Simulation summary

Q: What does DFT-r2SCAN give for a MnFe6Ga(10-10) slab (P-6m2, No. 187) (outermost layer FeGa, subsurface 2 Fe and, on the other side, outermost layer MnFe, subsurface 2 Fe)?
A: The mean surface excess energy per unit area is 1.83 J m-2 and the mean surface stress (f_xx + f_yy)/2 (tension positive) is 1.4 N/m.

Q: What does DFT-r2SCAN give for double perovskite La2ZnRhO6?
A: The calculated minimum direct band gap is 0.21 eV.

Task: estimate the DFT-HSE06 result for the (10-1) surface of C5H4N2O5Pb (P21/c) (ending in H (out of CHN) over half a plane of Pb2H2O2, CN (out of CHN) and H2O2, from the bulk band edges).
Answer: ionization potential 6.49 eV

Q: What does DFT-r2SCAN give for the Ca–N complex (Ca_Hf–N_O) in monoclinic hafnium dioxide (remark: the host may rearrange around Ca_Hf–N_O(+5); Ca_Hf–N_O(+5) may not be converged; the host may rearrange around Ca_Hf(0); N_O(+5) may not be converged)?
A: The complex binding energy for Ca_Hf (q = 0) + N_O (q = +5) -> (Ca_Hf-N_O) (q = +5) (isolated defects minus complex) is 1.48 eV.

Task: estimate the r2SCAN with HSE06 band edges result for interstitial H in MoO3 (P63/m).
Answer: ZPL energy for hole capture by the 0 charge state 3.30 eV, relaxation energy E_rel (hole capture, initial charge 0) 1.10 eV, E_em (radiative h⁺ capture, initial charge 0) 2.21 eV and emission FWHM at 300 K for hole capture in charge state 0 0.69 eV

Q: What does r2SCAN+rVV10 with HSE06 band edges give for In on Ga's site in InGaS3 (Cmc21) (in the growth that favours it most)?
A: The midgap formation energy is 0.15 eV.

Q: What does DFT-r2SCAN give for a Ba3Ge5(1 1 1) slab (Cmcm, No. 63) (outermost layer Ba, subsurface Ba and BaGe2)?
A: The outward shift δz of outer Ba atoms with respect to mid-slab is -0.29 Å.

Q: What does r2SCAN+rVV10 give for CrGeTe3 (chromium germanium tritelluride) (R-3, No. 148)?
A: The enthalpy of formation is -0.30 eV/atom.

Q: What does r2SCAN with HSE06 band edges give for Zn on Ca's site in CaZn2As2 (P-3m1) (in the growth that favours it most)?
A: The defect formation energy of the 0 charge state for E_F at the valence band edge is 0.57 eV and the defect formation energy of the -1 charge state for E_F at the valence band edge is 1.46 eV.

Q: What does DD-RSH-CAM give for a Se-on-P substitution (Se_P) in Ba2GeP2 (P2_1/c, No. 14) (crystallographic site 4e, x/a = 0.24, y/b = 0.6, z/c = 0.66)?
A: The (+/0) donor level above the valence band is 0.92 eV, the (+/0) donor level below the conduction band is 0.11 eV, the (0/-) acceptor level above the valence band is 0.94 eV and the (0/-) acceptor level below the conduction band is 0.09 eV.

Q: What does DFT-HSE06 give for a Mn2Sc2O7(1 1 0) slab (Fd-3m, No. 227) (outermost layer half a layer of O, subsurface half a layer of MnSc, half a layer of O and MnScO3, from the bulk band edges)?
A: The ionization potential is 7.50 eV.

Q: What does r2SCAN with HSE06 band edges give for interstitial F in rhombohedral LaOF (R-3m)?
A: The (+/-) transition level above the valence band is 1.30 eV and the (+/-) transition level below the conduction band is 4.55 eV.

Task: estimate the DFT-r2SCAN result for a configurationally random alloy of Cu2ZnSiSe3.583S0.417 (Pmn2_1, No. 31).
Answer: cell volume per atom 20.8 Å3/atom

Task: estimate the DFT-r2SCAN result for a ThCr2Si2-type LaCo2P2(0 0 1) slab (outermost layer half a layer of La, subsurface P).
Answer: outward shift δz of outer La atoms with respect to mid-slab -0.41 Å

Q: What does DFT-HSE06 give for the C–H complex (C_Ge–H_i) in diamond-cubic germanium (Fd-3m, No. 227)?
A: The (0/-) acceptor level above the valence band is 0.47 eV and the (0/-) acceptor level below the conduction band is 0.28 eV.

Task: estimate the r2SCAN with HSE06 band edges result for a vacant Ag site (Va_Ag) in Ag2GeS3 (Cmc2_1, No. 36) (under the most favorable growth conditions for the defect).
Answer: midgap formation energy 0.37 eV